{"compound": "MnCr2NbO8", "space_group": "Cm", "method": "r2SCAN", "E_f [eV per atom]": -2.32}
{"compound": "Ag3InAl2Se6", "space_group": "I-4", "system": "at 4 GPa", "method": "B3PW91", "theoretical bandgap energy [eV]": 2.18}
{"compound": "ZrSeTe", "space_group": "C2/m", "method": "r2SCAN+rVV10", "near-Fermi-level density of states (DOS, window half-width ≈ 0.2 eV) [states/eV per atom]": 0.113, "Hill-averaged shear modulus G_H [GPa]": 21.15, "isotropic Young's modulus in the Voigt–Reuss–Hill (VRH) scheme [GPa]": 50.73, "ν (Hill average)": 0.199, "isotropic aggregate V_P [km s⁻¹]": 3.130, "polycrystalline shear wave velocity [km s⁻¹]": 1.918}
{"compound": "MnCo7", "space_group": "Fm-3m", "system": "-1% biaxial strain in the (001) plane", "method": "PBEsol+DMFT", "maximum dynamically screened moment of a d shell in the paramagnetic state [Bohr magnetons]": 2.046, "largest instantaneous d-electron local moment [Bohr magnetons]": 2.737}
{"compound": "SnTiLi8O8", "space_group": "Amm2", "method": "evGW0@PBEsol", "theoretical bandgap energy [eV]": 6.14}
{"compound": "Al4NSb3", "space_group": "Cm", "method": "TASK", "theoretical bandgap energy [eV]": 0.00}
{"compound": "MnTe2", "space_group": "R-3m", "method": "rMS-RPBEl", "magnetization M [Bohr magnetons per atom]": 1.04}
{"compound": "NbSe2", "space_group": "P63/mmc", "system": "-1.5% uniaxial strain along [1-100]", "method": "r2SCAN+D3(BJ)", "near-Fermi-level density of states (DOS, window half-width ≈ 0.4 eV) [states/eV per atom]": 0.590, "strain energy E_s [meV atom⁻¹]": 1.991, "tension-positive uniaxial stress [GPa]": -1.975}
{"compound": "BaGe4O9", "space_group": "P321", "method": "r2SCAN", "theoretical E_g (direct) [eV]": 4.039}
{"compound": "Ni2FeV", "space_group": "P4/mmm", "system": "-0.5% (001) biaxial strain", "method": "PBEsol", "remark": "doubtful", "cell length a [angstrom]": 3.435, "cell parameter along the c axis [angstrom]": 3.667, "density [g/cm3]": 8.600, "mean distance to the closest neighbouring atom [angstrom]": 2.429, "distance from vanadium to the closest atom in its first coordination shell [angstrom]": 2.429, "first-shell V bond distance (max.) [angstrom]": 2.513}
{"compound": "B3P2As", "space_group": "Pmm2", "method": "PET-OMat-S (machine-learned potential)", "lowest Γ-point phonon frequency excluding acoustic modes (imaginary reported as negative) [1/cm]": 145.5}
{"compound": "TiK2N2", "space_group": "P-3m1", "system": "+2.4% (0001) biaxial strain", "method": "N12-SX", "near-Fermi-level density of states (DOS, window half-width ≈ 0.2 eV) [states/eV per atom]": 0.262}